Q: What does DFT-r2SCAN give for Ca₂Ag₂CuNi₇ [Pm, no. 6]?
A: The B_0 is 127 GPa.

Q: What does DFT-PBEsol give for Cu₄ZnHgGe₂Se₆Te₂ [Amm2, no. 38]?
A: The calculated band gap E_g is 0.0 eV.

Task: estimate the HSE06+D3(BJ) result for a neutral gallium-site vacancy (site 2 of 7) in InGa₇TeSe₇ [P3m1, no. 156] (48-atom cell) (remark: doubtful: a missing or small moment may come from starting with too little spin, or none).
Answer: total magnetic moment per cell 0.000 μ_B and maximum local spin moment 0.000 μ_B

Q: What does TM give for a neutral zinc-on-zirconium antisite in Zr₄ZnGa [P4/mcc, no. 124] (24-atom cell, from the pure elements) (remark: doubtful: it includes the strain energy of another functional's geometry)?
A: The defect formation enthalpy ΔH_f is 1.0 eV.

Task: estimate the DFT-PBEsol result for a neutral aluminum-on-copper antisite in L21 MnCu₂Al (32-atom cell).
Answer: mean radial shift ⟨Δr⟩ of the defect's first neighbours (negative if inward) 0.062 angstrom and largest atomic shift in the host crystal 0.098 angstrom

Q: What does DFT-HSE06 give for Tl₄ZrSe₄ [C2/m, no. 12]?
A: The calculated E_g (direct) is 1.459 eV.

Task: estimate the OFR2 result for Pt substituting for Ir in V2MoIr [Fm-3m] (1 in 8) (remark: doubtful: it includes the strain energy of another functional's geometry).
Answer: ΔE_sub 0.4 eV

Q: What does DFT-HSE06 give for a neutral mercury-on-barium antisite in RbBaHgBi [F4̄3m, no. 216] (32-atom cell) (remark: doubtful)?
A: The calculated max. energy gap near E_F is 0.558 eV.

Task: estimate the DFT-r2SCAN result for the (101̄0) surface plane of TaMo₅ [P3̄m1, no. 164] (3.9 Å film).
Answer: E_surf 3.1 J m⁻²

Task: estimate the HISS+SOC result for a 2D sheet of ScTaO₄ [P2/m, no. 10] (2 layers).
Answer: calculated band gap E_g 5.9 eV

Task: estimate the WC result for a neutral cadmium-site vacancy (site 1 of 3) in ordered CdS₀.₆Se₀.₄ [C2, no. 5] (30-atom cell, from the pure elements) (remark: doubtful: it includes the strain energy of another functional's geometry).
Answer: defect formation enthalpy ΔH_f 3.7 eV

Q: What does DFT-PBEsol give for bromine on the selenium site in BeAg₂GeSe₄ [I4̄, no. 82] (1 in 16)?
A: The total magnetic moment per cell is 0.926 μ_B and the maximum local spin moment is 0.173 μ_B.

Task: estimate the r2SCAN+D3(BJ)-ATM result for antimony on the sulfur site in LiAgAl₂S₄ [I4̄, no. 82] (1 in 16).
Answer: calculated max. energy gap near E_F 1.465 eV and calculated occupied-unoccupied gap 0.483 eV

Q: What does BEEF-vdW give for CsCr5S8 [C2/m] (remark: not the ground state)?
A: The maximum local spin moment is 2.974 μ_B.

Q: What does r2SCAN+rVV10 give for Ga₂S₅ [C2/m, no. 12] (remark: doubtful: it includes the strain energy of another functional's geometry)?
A: The enthalpy of formation is -0.5 eV/atom.

Q: What does DFT-r2SCAN give for a neutral nickel-site vacancy in LaNiGa [P6₃/mmc, no. 194] (24-atom cell, from the pure elements)?
A: The defect formation enthalpy ΔH_f is 1.1 eV.

Task: estimate the DFT-r2SCAN result for a neutral O vacancy (site 3 of 3) in MgNb2O6 [P21/c] (36-atom cell).
Answer: mean radial shift ⟨Δr⟩ of the defect's first neighbours (negative if inward) 0.313 angstrom and largest atomic shift in the host crystal 0.473 angstrom

Q: What does r2SCAN+rVV10 give for tungsten on the tantalum site in Mg₄AlTaO₈ [F4̄3m, no. 216] (1 in 4)?
A: The total magnetic moment per cell is 1 μ_B and the maximum local spin moment is 0.482 μ_B.

Q: What does HISS give for a neutral antimony-site vacancy (site 2 of 4) in In₄GaAsSb₄ [R3m, no. 160] (30-atom cell)?
A: The DOS within ~0.4 eV of E_F is 0.092 states/eV per atom.

Task: estimate the PET-OMat-S (machine-learned potential) result for Na₂SnI₄ [Cmmm, no. 65].
Answer: B_0 11 GPa

Task: estimate the DFT-PBEsol result for CaAg₂GeS₄ [I222, no. 23].
Answer: volume per atom 21 Å³ per atom

Task: estimate the AM05 result for TaMnNi₆ [P4/mmm, no. 123] (remark: doubtful: it includes the strain energy of another functional's geometry).
Answer: enthalpy of formation -0.2 eV/atom

Q: What does HSE12s give for ordered MnSi₀.₅Ge₁.₅ [Amm2, no. 38] (remark: not the ground state)?
A: The DOS within ~0.4 eV of E_F is 0.379 states/eV per atom, the spin polarization near the Fermi level is -17.75 % and the maximum local spin moment is 3.604 μ_B.

Task: estimate the DFT-PBEsol result for ordered Cs₀.₇₅Rb₀.₂₅F₂ [Immm, no. 71].
Answer: volume per atom 20 Å³ per atom

Q: What does DFT-PBEsol give for the (101̄0) surface plane of SrMgAu₂Ga₂ [P3̄m1, no. 164] (3.9 Å film)?
A: The calculated band gap E_g is 0.0 eV.

Q: What does HSEsol give for a 2D sheet of Na₂PdCl₆?
A: The CBM depth below vacuum is 5.8 eV.

Q: What does RS-DDH give for Sr₄AsPClBr [P2/m, no. 10]?
A: The calculated band gap E_g is 2.4 eV.

Task: estimate the BEEF-vdW result for the (100) surface plane of NaAcPb₂S₄ [I4/mmm, no. 139] (8.9 Å film).
Answer: VBM depth below vacuum 4.6 eV

Task: estimate the DFT-HSE06 result for the (001) surface plane of ZrPdIn₂ [Cmcm, no. 63] (10.4 Å film).
Answer: work function 4.1 eV

Task: estimate the r2SCAN+rVV10 result for a neutral N vacancy (site 2 of 2) in Sr3MnN3 [Cmcm] (28-atom cell).
Answer: total magnetic moment per cell 1 μ_B and maximum local spin moment 2.819 μ_B

Task: estimate the DFT-r2SCAN result for the (110) surface plane of ordered Sn₀.₂₅Ge₀.₇₅ [Pmm2, no. 25] (10.6 Å film, hydrogen-capped).
Answer: CBM depth below vacuum 3.6 eV

Task: estimate the DFT-PBEsol result for a neutral titanium-on-aluminum antisite (next to 3 Al, 12 Co and 1 Ti) in TiNbCo₈Al₂ [P3m1, no. 156] (36-atom cell).
Answer: DOS within ~0.4 eV of E_F 1.259 states/eV per atom, spin polarization near the Fermi level -14.16 %, total magnetic moment per cell 10.58 μ_B and maximum local spin moment 0.794 μ_B